Computed values

## C on Si's site near the interface of nitrided SiO2 on the polar faces of 4H-SiC, 0.7 Å into the 4H-SiC from interface 1, the Si face, (0001), of 4H-SiC against nitrided SiO2, at a site bonded to 3 C + 1 N
HSE06 results
remark: one site in one model; this method missed its lab check
isotropic C-13 hyperfine coupling of the atom with the most spin (charge state -1): 127.8 MHz